4H-SiC, As_{Si}–N_{C} complex, 4H polytype, charge +1, spin 1/2, on the hexagonal site of C and the quasi-cubic site of Si, about Cs symmetry, nucleus: C with 3 Si at 1.88 to 1.91 Å and 1 As at 1.92 Å, 1.92 Å from the atom with the most spin, mean of 2 alike | r2SCAN on HSE06 geometries | net spin within the atom's Voronoi cell 0.049 electrons
alpha-quartz SiO2 (P3_221, No. 154), Pt_{Si} center, charge 0, spin 1, about C2 symmetry, nucleus: Si with 4 O at 1.61 to 1.63 Å, 3.17 Å from the atom with the most spin, mean of 2 alike | r2SCAN on HSE06 geometries | net spin within the atom's Voronoi cell 0.001 electrons